Computed values

formula & symmetry & system & method & binding energy from the Fermi level [eV] & binding energy shift [eV] & initial state part of the shift [eV] & screening part of the shift [eV] \\
\hline
Nb$_4$SrO$_6$ & P4/mmm & strontium 3d core state, reference: strontium, in space group 225 & DFT-r2SCAN & 135.09 & 0.89 & -0.25 & 1.14 \\